According to PBE0-D3(BJ)//ωB97X-D3(BJ), the gas-phase dissociation CuCp(CNMe) → Cu(CNMe) + Cp (CNMe: methyl isocyanide) (remark: not checked against measurements) has a bond dissociation energy at 0 K of 3.66 eV.
At the optB88-vdW//rev-vdW-DF2 level, the HCOO adsorbate on the Ru(0001) slab with a pre-existing adlayer of 1.9 Cp rings/nm² (1.59 nm² cell) (remark: the same calculation in rev-vdW-DF2 missed its lab check on clean surfaces; the clean surface's cell may differ in width) shows a change in adsorption energy from the clean surface (positive if weaker) of -0.25 eV.